Calculated properties

formula & system & method & remark & result \\
\hline
α-cristobalite SiO2(101) with 4.9 single silanols per nm² & reaction O-H* + O-SiCl3* → (O)2SiCl2* + HCl (later ligand exchange; following O-H* + SiCl4 → O-SiCl3* + HCl; the grafted Si is bonded to one O of the surface), 1.63 nm² cell & r2SCAN+rVV10 & - & interatomic distance of the newly created Si-O bond in the reaction product 1.62 Å \\
dimerized Si$_{0.5}$Ge$_{0.5}$(100) with OH at the Si end and H at the Ge end of each dimer, on alternating sides of the row & etch step (*Ge)2(*GeH)Si(OH) + H2O(g) + H2O(g) → (*Ge)2Si(OH)2 + *GeH2 + H2O(g) (H2O breaking the Si-Ge dimer bond, with a second H2O as the proton's relay), cleavage of the 2.46 Å bond of the Si initially coordinated by O at 1.66 Å and Ge at 2.39, 2.39 and 2.46 Å, cell area 1.22 nm² & r2SCAN+rVV10 & one random arrangement of the alloy & interatomic distance between the newly bonded Si and O atoms in the product 1.64 Å; interatomic distance between the newly bonded Ge and H atoms in the product 1.52 Å \\